Calculated properties

Ge5N8Zr (No. 82), V_{N} (q = 0) (next to 3 Ge), 28-atom cell by r2SCAN -> average outward relaxation of the first-neighbor shell around the defect -0.026 angstrom, maximum change in position of a host atom 0.163 angstrom
Al6As5Sb (C222), neutral Al vacancy (next to 4 As), 24-atom cell by r2SCAN -> average outward relaxation of the first-neighbor shell around the defect 0.031 angstrom, maximum change in position of a host atom 0.101 angstrom
BeCdZn2S4 (R3m), neutral Cd-on-Zn antisite (site 2 of 2), 32-atom cell by r2SCAN -> average outward relaxation of the first-neighbor shell around the defect 0.140 angstrom, maximum change in position of a host atom 0.144 angstrom
Pb5Se7Sn2 (No. 71), V_{Se} (q = 0) (site 4 of 4), 28-atom cell by r2SCAN -> average outward relaxation of the first-neighbor shell around the defect -0.097 angstrom, maximum change in position of a host atom 0.205 angstrom
Ba3Ti2MoO9 (P-3m1), neutral Ti vacancy, 30-atom cell by r2SCAN -> average outward relaxation of the first-neighbor shell around the defect 0.190 angstrom, maximum change in position of a host atom 0.251 angstrom
CMgScY2 (No. 123), V_{Y} (q = 0), 30-atom cell by r2SCAN -> average outward relaxation of the first-neighbor shell around the defect 0.164 angstrom, maximum change in position of a host atom 0.173 angstrom
Pd5Cu4 (I4/mmm), neutral Pd vacancy (next to 6 Cu and 6 Pd), 27-atom cell by r2SCAN -> average outward relaxation of the first-neighbor shell around the defect -0.035 angstrom, maximum change in position of a host atom 0.260 angstrom
Al2InSb3 (No. 6), Sb_{In} (q = 0) (site 2 of 2), 48-atom cell by r2SCAN -> average outward relaxation of the first-neighbor shell around the defect 0.141 angstrom, maximum change in position of a host atom 0.213 angstrom
Pd4GaAl3 (R3), neutral Ga vacancy, 32-atom cell by r2SCAN -> average outward relaxation of the first-neighbor shell around the defect -0.009 angstrom, maximum change in position of a host atom 0.049 angstrom
FrSbO3 (P-1), neutral Sb vacancy, 30-atom cell by HSE06 -> average outward relaxation of the first-neighbor shell around the defect 0.186 angstrom, maximum change in position of a host atom 0.360 angstrom
Lu2ScAlO6 (C2/m), neutral Lu-on-Al antisite, 40-atom cell by r2SCAN -> average outward relaxation of the first-neighbor shell around the defect 0.186 angstrom, maximum change in position of a host atom 0.265 angstrom
ordered HfIrCoIn0.5Ga0.5 (No. 115), Co_{Ga} (q = 0), 32-atom cell by PBEsol -> average outward relaxation of the first-neighbor shell around the defect -0.009 angstrom, maximum change in position of a host atom 0.028 angstrom
MoNb3 (No. 123), V_{Mo} (q = 0), 32-atom cell by r2SCAN -> average outward relaxation of the first-neighbor shell around the defect -0.055 angstrom, maximum change in position of a host atom 0.056 angstrom
ordered Hf0.5Ti0.5Cr2 (No. 216), Hf_{Ti} (q = 0), 24-atom cell by r2SCAN -> average outward relaxation of the first-neighbor shell around the defect 0.017 angstrom, maximum change in position of a host atom 0.021 angstrom
AuNi5Se8 (F-43m), neutral Se vacancy (next to 4 Ni), 28-atom cell by r2SCAN -> average outward relaxation of the first-neighbor shell around the defect 0.351 angstrom, maximum change in position of a host atom 0.972 angstrom
Ga4Al2P5As (P3m1), neutral Ga vacancy (site 1 of 4), 36-atom cell by r2SCAN -> average outward relaxation of the first-neighbor shell around the defect -0.133 angstrom, maximum change in position of a host atom 0.290 angstrom
AuIn2Ni2 (No. 156), V_{Au} (q = 0) (11-fold site), 30-atom cell by r2SCAN -> average outward relaxation of the first-neighbor shell around the defect -0.041 angstrom, maximum change in position of a host atom 0.121 angstrom
AgCsMgSe2 (No. 12), Ag_{Mg} (q = 0), 30-atom cell by r2SCAN -> average outward relaxation of the first-neighbor shell around the defect 0.085 angstrom, maximum change in position of a host atom 0.188 angstrom
Ba3BiO9Rh2 (No. 164), V_{Ba} (q = 0) (site 2 of 2), 30-atom cell by r2SCAN -> average outward relaxation of the first-neighbor shell around the defect 0.053 angstrom, maximum change in position of a host atom 0.155 angstrom
ordered Zr0.25Ti0.75Pd3 (No. 123), V_{Pd} (q = 0) (site 2 of 5), 32-atom cell by r2SCAN -> average outward relaxation of the first-neighbor shell around the defect -0.044 angstrom, maximum change in position of a host atom 0.075 angstrom
F6PdZr (No. 148), V_{Zr} (q = 0), 32-atom cell by PBEsol -> average outward relaxation of the first-neighbor shell around the defect 0.320 angstrom, maximum change in position of a host atom 0.332 angstrom
CuMo4NbPt2 (No. 115), Nb_{Pt} (q = 0), 32-atom cell by r2SCAN -> average outward relaxation of the first-neighbor shell around the defect 0.010 angstrom, maximum change in position of a host atom 0.152 angstrom
InGa3Al4As8 (C2), neutral Ga vacancy (site 2 of 2), 32-atom cell by r2SCAN -> average outward relaxation of the first-neighbor shell around the defect -0.083 angstrom, maximum change in position of a host atom 0.286 angstrom
ordered PbS0.25Se0.5Te0.25 (No. 10), Pb_{Te} (q = 0), 32-atom cell by r2SCAN -> average outward relaxation of the first-neighbor shell around the defect -0.020 angstrom, maximum change in position of a host atom 0.059 angstrom